Computed values

Q: What does r2SCAN on HSE06 geometries give for a W–La defect pair (W_{Hf}–La_{Hf}) in monoclinic hafnia (charge -1, spin 1, about C1 symmetry, nucleus: Hf with 7 O at 2.04 to 2.24 Å, 3.38 Å from the atom with the most spin)?
A: The Voronoi atomic spin population ρ is 0.008 electrons.